Simulation summary

According to DFT-HSE06, Hf on La's site next to Hf on La's site in hexagonal La2O3 [P-3m1] (charge +1, spin 1/2, about C1 symmetry, nucleus: La with 7 O at 2.38 to 3.04 Å, 3.48 Å from the atom with the most spin, mean of 2 alike) (remark: this charge is never the stable one; the isotropic part lacks core polarization) has a ¹³⁹La A-tensor principal component (smallest in magnitude) of 21.6 MHz, an intermediate-magnitude principal value of the HFC tensor A(¹³⁹La) of 22.5 MHz and a largest-magnitude principal value of the ¹³⁹La hyperfine tensor of 39.4 MHz.